| Formula | Space group | Theory | Result |
|---|---|---|---|
| AgIn3P2Se2 | P-4m2, tetragonal | HSEsol | calculated lowest direct bandgap 0.814 eV |
| BaCa2Sr3F6 | C2/m, monoclinic | r2SCAN | ΔH_f -3.01 eV/atom |
| Sc4As3Te | Cmmm, orthorhombic | LAK | average DOS within approximately ±0.2 eV of the Fermi level 0.269 states/eV per atom |
| Bi2Sb4O8S | P-1 | LDA | average volume per atom 17.1 Å3/atom |